First-principles data

The (100) surface plane of tetragonal Au2 N1 Sr4 (I4/mmm, No. 139) (7.6 Å film) was studied in HSE (remark: doubtful), where its electronic DOS in a window of about ±0.2 eV centered on the Fermi energy equals 0.465 states/eV per atom.
The (100) surface of LaNbPO (P4/nmm) (10.0 Å film) was studied in r²SCAN, where its electronic DOS in a window of about ±0.2 eV centered on the Fermi energy equals 0.465 states/eV per atom.